Calculated properties

Task: estimate the revPBE result for a (110)-oriented film of CoTi (with a thickness of about 8 Å).
Answer: WF 3.98 eV